DFT results

Task: estimate the r2SCAN result for LaLu3S8 (P1).
Answer: ε(0) 12

Q: What does PBEsol give for CuEuIrZn (R3m)?
A: The bulk modulus B is 72 GPa.

Q: What does PBEsol give for Al3CuIrRu (P2/m)?
A: The longitudinal wave velocity of the polycrystalline aggregate is 5.711 km s⁻¹, the polycrystalline transverse sound velocity is 3.100 km s⁻¹ and the elastic-constant Debye temperature T_D is 408.0 K.

Task: estimate the PBEsol result for Br6GaPbTl (P3) (remark: doubtful).
Answer: harmonic average of the effective mass of holes over crystal directions 1.440 m_e